In2Ga4O9 in P-3c1 by r²SCAN → calculated direct band gap 2.72 eV
In2Al2SnTe4 in C2, temperature: 600, bands: hse06, carriers: electrons, doping: 19 by phonons at Γ and the response to a field (r2SCAN+rVV10) → relative permittivity ε_r (static, AMSET input) 12.0, effective PO phonon energy ħω_PO 20 meV